First-principles data

1T-HfS2 (space group P-3m1), Fe in an interstitial position, with the pure elements as reservoirs | r²SCAN+rVV10 with HSE06 band edges (remark: a lower state may be missing; not checked against measurements) | defect formation energy at mid-gap: -0.29 eV | ground-state defect charge for EF − EV = Eg/2: 2 e
amorphous InGaZnO_x (In/Ga/Zn molar ratio 2/1/3), Zn atom (bonded to 4 O; 3.63 Å from the defect) at an O vacancy (charge +2; the missing O was bonded to 2 In and 1 Zn; nearest metals In at 2.3 Å, In at 2.5 Å, Zn at 2.8 Å, Ga at 2.9 Å and Ga at 3.0 Å) | HSE06 on r²SCAN geometries (remark: such values missed their lab check; a learned potential made the glass) | nuclear quadrupole coupling constant C_Q of ⁶⁷Zn: 18.8 MHz
am-Ga2O3, O atom (neighbours Ga at 1.76 Å (which has 4 O), Ga at 1.90 Å (4 O), Ga at 2.05 Å (6 O); 3.6 Å from the defect) at an O vacancy with one H 2.3 Å away (charge -1; as H on metal; the missing O was bonded to 3 Ga; the metals nearest to the vacant site are Ga at 1.0 Å, Ga at 1.7 Å, Ga at 3.0 Å, Ga at 3.5 Å and Ga at 3.6 Å) | HSE06 on r²SCAN geometries (remark: such values missed their lab check; a learned potential made the glass; metals trap two of the electrons; includes a lasting rearrangement of the glass) | ¹⁷O QCC (C_Q): 5.86 MHz | EFG asymmetry parameter η: 0.65
gaseous GeCl2(NH2)2, name: diaminodichlorogermane | binary-encounter-Bethe (BEB) theory on Hartree-Fock orbitals with an ωB97M-V threshold (remark: this method missed its lab check) | total electron-impact ionization cross section at the peak: 13.9 Å²
gaseous Mo(cod)(CO)3, name: tricarbonyl(1,5-cyclooctadiene)molybdenum | G0W0@ωB97X-D3(BJ)//ωB97X-D3(BJ) (remark: not checked against measurements) | negative of the energy of occupied level 13 relative to vacuum, counted from the highest, degenerate levels grouped: 14.7 eV | negative of the energy of occupied level 14 relative to vacuum, counted from the highest, degenerate levels grouped: 14.8 eV | negative of the energy of occupied level 15 relative to vacuum, counted from the highest, degenerate levels grouped: 15.2 eV | negative of the energy of occupied level 16 relative to vacuum, counted from the highest, degenerate levels grouped: 15.9 eV | negative of the energy of occupied level 17 relative to vacuum, counted from the highest, degenerate levels grouped: 16.9 eV | negative of the energy of occupied level 18 relative to vacuum, counted from the highest, degenerate levels grouped: 17.5 eV
amorphous Ga-Zn oxide (Ga:Zn = 1:2), Zn atom (bonded to 4 O; 3.99 Å from the defect) at an O vacancy (charge 0; the missing O was bonded to 2 Ga and 1 Zn; nearest metals Zn at 1.5 Å, Ga at 1.9 Å, Ga at 2.4 Å, Zn at 3.2 Å and Zn at 3.4 Å) | LAK on r²SCAN geometries (remark: such values missed their lab check; a learned potential made the glass) | nuclear quadrupole coupling constant C_Q of ⁶⁷Zn: 27.0 MHz
H loss from adsorbed Co(CH2CHCH2)(CO)3 to give Co(CH2CHCH)(CO)3* and H* on the Co/Si termination of CoSi(100) after preadsorption of 5.1 CH3/nm², 1.56 nm² cell | harmonic transition-state theory on RPBE//rev-vdW-DF2 (remark: may be too fast, as any rise to the separated fragments isn't counted; the reactant is unbound in this method, so this means little) | lg(k_fwd/s⁻¹) at 200 °C: 7.0 | lg(k_fwd/s⁻¹) at 300 °C: 8.1 | lg(k_fwd/s⁻¹) at 400 °C: 8.8
monoclinic HfO2, Al-on-Hf substitution paired with Cu in an interstitial position, charge -1, spin 1/2, about C1 symmetry, nucleus: Hf with 7 O at 2.08 to 2.28 Å and 1 Cu at 2.60 Å, 2.6 Å from the atom with the most spin | DD-PBE0 on HSE06 geometries (remark: hardly checked against measurements for such a metal; this charge is never the stable one; the orbital term is left out, and may be large; the isotropic part lacks core polarization) | ¹⁷⁷Hf isotropic hyperfine parameter a_iso: 27.1 MHz | ¹⁷⁷Hf anisotropic hyperfine parameter b (A∥ = a + 2b): 8.17 MHz
C on N's site in a stack of amorphous Al2O3 between TiN(001) electrodes with 5.2 more O per nm², in the electrode's outer plane at interface 1, at a site bonded to 5 Ti, 8.6×10¹³ per cm² | HSE06 hybrid DFT (remark: one site in one model) | Bader charge of the C atom: -1.79 e
AlV2C (space group P63/mmc), MAX-phase structure, in tension along [2-1-10], other stresses relaxed | r2SCAN meta-GGA (remark: run without spin, though a magnetic state lies lower at the highest stress) | σ_true (tension, ε = 15%): 29.7 GPa | σ_true (tension, ε = 17.5%): 31.8 GPa
gaseous GaCl3(C2H4), name: trichloro(ethylene)gallium | G0W0@ωB97X-D3(BJ)//ωB97X-D3(BJ) (remark: not checked against measurements) | negative of the energy of occupied level 8 relative to vacuum, counted from the highest, degenerate levels grouped: 17.9 eV | negative of the energy of occupied level 9 relative to vacuum, counted from the highest, degenerate levels grouped: 21.1 eV | negative of the energy of occupied level 10 relative to vacuum, counted from the highest, degenerate levels grouped: 24.4 eV | negative of the energy of occupied level 11 relative to vacuum, counted from the highest, degenerate levels grouped: 25.2 eV | negative of the energy of occupied level 12 relative to vacuum, counted from the highest, degenerate levels grouped: 26.3 eV | negative of the energy of occupied level 13 relative to vacuum, counted from the highest, degenerate levels grouped: 27.7 eV
bare Rh(111), band of the Rh-N stretch of NH2 bonded to N and Rh (mixed with the skeletal bend at NH bonded to N and two Rh; one mode per cell) at the reacting site after the step N2H4 → NHNH2* + H* (N2H4 dissociates at a bond to H), 1.0 nm² cell | rev-vdW-DF2 (remark: the product may have lower forms) | average length of the bonds undergoing the stretching vibration: 2.125 angstrom
amorphous Si2N2O with 1.7 NH2, 3.4 OH and 3.4 NH per nm², etch step (*N)(*O)2SiF + HF(g) + H2O(g) → (*N)(*O)SiF2 + *OH + H2O(g) (HF breaking the Si-O back bond, with H2O as the proton's relay), at the Si that starts bonded to F at 1.59, O at 1.62, O at 1.62 and N at 1.70 Å, whose 1.62 Å bond breaks, 1.18 nm² cell | r²SCAN+rVV10 (remark: not checked against measurements; its edge-sharing tetrahedra may be unusually reactive; one patch of a glass that a learned potential made; one site of one small amorphous model; the surface is metastable, as it has a lower form) | energy of the separated products relative to the separated reactants: -0.23 eV | final-state energy relative to the separated reactants (products still adsorbed): -0.86 eV
low-cristobalite SiO2(101) (single-silanol coverage: 4.9 nm⁻²), band of the O-H stretch of weakly hydrogen-bonded OH bonded to Si (mixed with the O-H stretch of hydrogen-bonded OH bonded to Hf; one mode per cell) at the reacting site after the step O-HfBr3* + H2O → O-HfBr2(OH)* + HBr (earlier: HfBr4 binds at O-H and loses Br as HBr), 1.6 nm² cell | rev-vdW-DF2 (remark: not checked against measurements; the product may have lower forms) | out-of-plane IR intensity per cell: 110 km/mol
α-Al2O3, Ca-on-Al substitution paired with a Si-on-Al substitution, in its lowest form at each charge | DD-r²SCAN (remark: not checked against measurements) | lowest principal value of the defect elastic dipole, q = -2, Fermi energy at the valence-band maximum (expansion positive): 16.5 eV | elastic dipole tensor, middle principal component, q = -2, EF at VBM, positive if the defect expands the lattice: 46.5 eV | most positive principal value of the elastic dipole tensor for charge state -2, Fermi level pinned at the VBM (positive for an expansive defect): 51.3 eV
zinc-blende ZnSe (space group F-43m), Au on Zn's site, in its lowest form at each charge | HSE06 hybrid DFT (remark: not checked against measurements) | (-1/0) CTL above the VBM: 0.71 eV | d(ET − EV)/dp, 0/-1 level: 2 meV/GPa | ∂(E_CBM − ε(0/-1))/∂P: 70 meV/GPa [measured: ZnSe (F-43m): defect level above the valence band 550 meV (for Au, acceptor, approximate value, photoluminescence)]
Si3N4(0001) (β phase) covered by NH2 at 6.0 per nm² and NH at 6.0 per nm², etch step (*N)SiF3 + HCl(g) + H2O(g) → *NH + H2O(g) + SiClF3(g) (HCl breaking the last Si-N back bond, with H2O as the proton's relay; once the site has reacted with 2 HF; the site also has a dative bond), 1.50 nm² cell | RPBE//r²SCAN+rVV10 (remark: not checked against measurements; other bonds change too; the by-product is still bonded; the reference surface relaxed to a lower form) | E(adsorbed products) − E(separated reactants): -0.54 eV | total desorption energy of both volatile products: -0.04 eV
amorphous In-Ga-Zn oxide (In:Ga:Zn = 3:2:1), In atom (bonded to 5 O and 1 H; to 6 O without the defect; 2.22 Å from the defect) at an O vacancy holding one H (charge +1; as H on metal; the missing O was bonded to 3 In and 1 Ga; nearest metals In at 2.1 Å, In at 2.3 Å, In at 2.3 Å, Ga at 2.4 Å and Ga at 3.7 Å) | LAK on r²SCAN geometries (remark: such values missed their lab check, which had only other elements; a learned potential made the glass) | indium-115 quadrupolar coupling C_Q: 216 MHz
cubic diamond (C), As on a lattice site paired with Be on a lattice site, charge -1, atom: As with 3 C at 1.79 Å and 1 Be at 1.81 Å, part of the defect | r²SCAN ΔSCF (remark: such values missed their lab check; one k-point can split like atoms by about 0.3 eV) | As 3d core-level binding energy shift relative to substitutional As on the C site in charge state +1: -3.60 eV | As 3d BE shift due to initial-state effects, relative to the As-on-C defect at q = +1: -3.62 eV | final-state component of the As 3d CLS (vs. As_C with q = +1): 0.02 eV
C on O's site near the interface of amorphous Al2O3 on β-Ga2O3(-201), 0.8 Å into the β-Ga2O3 from interface 1 | HSE06 hybrid DFT (remark: one site in one model; a metastable level; includes a wider rearrangement of the stack; this method missed its lab check) | (+5/+4) charge-state transition level above the valence-band edge of β-Ga2O3: 1.66 eV | (+3/+2) charge-state transition level above the valence-band edge of β-Ga2O3: 2.84 eV | (+2/+1) charge-state transition level above the valence-band edge of β-Ga2O3: 2.75 eV
amorphous InGaZnO_x (In/Ga/Zn molar ratio 2/1/2), H atom (neighbours In at 1.83 Å (which has 4 O), In at 2.03 Å (5 O); nearest O at 2.48 and 2.51 Å) at interstitial H (charge -1; as H on metal; nearest metals In at 1.8 Å, In at 2.0 Å, Zn at 2.4 Å, Zn at 2.7 Å and In at 3.2 Å) | LAK on r²SCAN geometries (remark: such values missed their lab check, which had only other elements; a learned potential made the glass; usually not the lowest form at this charge) | ²H quadrupole coupling constant C_Q: 0.043 MHz | EFG asymmetry parameter η: 0.74
luzonite AlGa3As4, F-on-As substitution, an ordered alloy, with the pure elements as reservoirs | r²SCAN with HSE06 band edges (remark: not checked against measurements) | defect formation energy at mid-gap: -1.24 eV | ground-state defect charge for EF − EV = Eg/2: 0.00 e
an O vacancy near the interface of HfO2/SiO2 on Si(001), 0.3 Å into the Si from interface 1, the upper (001) face of Si against SiO2, total charge 0, reaction: Si-Si + NH3 → Si-NH2 + H-Si | HISS (remark: one path at one site in one model; the molecule starts bonded to another atom; not checked against measurements) | barrier for the forward reaction: 4.09 eV | reaction energy, ΔE: 2.56 eV
an adlayer of dmap on Al/Cu-terminated θ-CuAl2(101), 1.88 nm² cell, dmap: 1-dimethylamino-2-propoxide | RPBE//rev-vdW-DF2 (remark: not checked against measurements) | average formation energy per adsorbate at a coverage of 0.5 nm⁻², relative to gas-phase CH4, H2O, NH3 and H2: 4.84 eV | average formation energy per adsorbate at a coverage of 1.1 nm⁻², relative to gas-phase CH4, H2O, NH3 and H2: 5.09 eV | average formation energy per adsorbate at a coverage of 1.6 nm⁻², relative to gas-phase CH4, H2O, NH3 and H2: 5.33 eV | average formation energy per adsorbate at a coverage of 2.1 nm⁻², relative to gas-phase CH4, H2O, NH3 and H2: 5.54 eV | average formation energy per adsorbate at a coverage of 2.7 nm⁻², relative to gas-phase CH4, H2O, NH3 and H2: 5.52 eV | average formation energy per adsorbate at a coverage of 4.3 nm⁻², relative to gas-phase CH4, H2O, NH3 and H2: 5.79 eV
amorphous InGaZnO_x (In/Ga/Zn molar ratio 1/3/2), 12 O atoms (those within 4 Å of the defect) at an O vacancy holding one H (charge +1; as H on metal; the missing O was bonded to 2 Ga and 1 Zn; nearest metals Ga at 1.8 Å, Ga at 1.9 Å, Zn at 2.2 Å, Ga at 2.9 Å and Zn at 3.4 Å) | r2SCAN meta-GGA (remark: not checked against measurements; a learned potential made the glass; without the cell's charged background, about 0.2 eV higher per unit of positive charge) | mean O 1s binding energy shift in the initial-state approximation, relative to the same atoms without the defect: 0.08 eV
a regular Al-O bond near the interface of amorphous Al2O3 on monolayer MoS2, 2.1 Å into the amorphous Al2O3 from interface 1, total charge 0, reaction: among the atoms of Al-O + HF, a step that breaks Al-O, Al-O, Al-O and O-H and forms Al-O, Al-O and O-H | r²SCAN+rVV10 (remark: one path at one site in one model; may include a change elsewhere in the stack; not checked against measurements) | initial-state energy relative to the isolated neutral site and gas-phase HF: -0.08 eV | final-state energy relative to the isolated neutral site and gas-phase HF: -0.38 eV
Hf on Si's site near the interface of orthorhombic Hf0.5Zr0.5O2(100) on amorphous SiO2, 2.1 Å into the amorphous SiO2 from interface 2, at a site bonded to 4 O | HSE06 hybrid DFT (remark: one site in one model) | net spin moment, q = 0: 0.00 μ_B | nearest-neighbour distance of the Hf atom (Hf–O), q = 0: 1.893 angstrom | IAO charge of the Hf atom, charge state 0: 1.65 e
4H-SiC, Au-on-Si substitution, 4H polytype, charge -2, spin 1/2, on the hexagonal site of Si, about Cs symmetry, nucleus: Si with 4 C at 1.84 to 1.90 Å, 3.07 Å from the atom with the most spin, mean of 2 alike | HSE06 hybrid DFT (remark: rough, as it's sensitive to the k-mesh; the isotropic part lacks core polarization) | smallest-magnitude principal value of the ²⁹Si hyperfine tensor: 17.4 MHz | ²⁹Si A-tensor principal component of second-largest magnitude: 19.0 MHz | largest-magnitude principal value of the ²⁹Si hyperfine tensor: 19.4 MHz
rhombohedral Bi2Se3, Cr-on-Bi substitution, in the growth that favours it most, with chemical potentials relative to the elements of -1.02 eV for Cr and 0 eV for Bi | r²SCAN+rVV10 with HSE06 band edges (remark: the defect may not keep this charge in a larger cell; not checked against measurements) | formation energy at the VBM for charge state -1: 1.70 eV
gaseous Hf(NCO)4, name: tetrakis(isocyanato)hafnium | binary-encounter-Bethe (BEB) theory on G0W0 levels//ωB97X-D3(BJ) (remark: not checked against measurements) | total electron-impact ionization cross section at 100 eV: 21.6 Å² | total electron-impact ionization cross section at 200 eV: 18.4 Å² | total electron-impact ionization cross section at 500 eV: 11.4 Å² | total electron-impact ionization cross section at 1000 eV: 7.07 Å²
In vacancy near the interface of Al2O3 on In-terminated InP(001), 1.2 Å into the InP from interface 1, the upper cation-terminated (001) face of InP against Al2O3, at a site bonded to 2 O + 2 P, Fermi level at the VBM of InP, against tetragonal In | r2SCAN meta-GGA (remark: one site in one model; the defect moves or rebonds away from this site; a charge may be bound only by the small cell; not checked against measurements) | formation energy, charge state +3: 1.28 eV | formation energy, charge state +2: 1.67 eV
the gas-phase dissociative ionization e⁻ + Co(EtCp)(OH) → Co(OH) + EtCp⁺ + 2 e⁻ | ωB97M-V//ωB97X-D3(BJ) (remark: not checked against measurements; spin-contaminated; a ground state's spin is unsure) | 0 K thermochemical threshold energy: 11.35 eV